DFT results

## BeBCN3 (space group P63/m)
DFT-HSE06 results
volume: 11.3 Å³/atom

## rhombohedral Tl₁₁Nb₃O₁₂(TeO₃) (space group No. 146)
DFT-HSE06 results
volume: 24.4 Å³/atom